Calculated properties

Crystal & Symmetry & System & Theory & Remark & Result \\
\hline
indium gallium antimonide (InGa2Sb3) & Cmc2_1, orthorhombic & (110) surface, thickness t = 4.3 Å & DFT-PBEsol & - & surface energy γ 0.41 J/m² \\
CaYS2 & P63/mmc & Sr substituting for Ca, 1 in 8 & mBEEF & doubtful: it includes the strain energy of another functional's geometry & energy of substitution 0.02 eV \\
V-Zn-Hg-Ga compound VZnHgGa & Pmmm, orthorhombic & - & PBEsol+DMFT & - & largest local d moment surviving at long times in the paramagnet 1.252 μ_B; maximum short-time (τ = 0) d-shell moment 2.349 μ_B; quasiparticle mass enhancement 2.251 \\
titanium nickel arsenide (Ti2NiAs) & P2_1/m, monoclinic & - & DFT (LDA) & doubtful: it includes the strain energy of another functional's geometry & E_form -0.74 eV/atom \\
Li2ScSbS4 & P2/m & - & BLYP & - & E_form -1.32 eV/atom \\
Ti4BTe2 & I4/m & neutral Ti-on-Te antisite, 28-atom cell, from the pure elements & DFT (r2SCAN) & - & energy of formation 2.77 eV \\
Co-Cu compound Co6Cu & C2/m, monoclinic & - & DFT-PBEsol & - & lowest zone-center optical phonon frequency (negative if imaginary) 131.0 cm^-1 \\
cesium copper manganese chloride (Cs2CuMnCl6) & I4/mmm, tetragonal & (100) surface, thickness t = 14.4 Å & DFT (r2SCAN) & - & surface energy γ 0.17 J/m² \\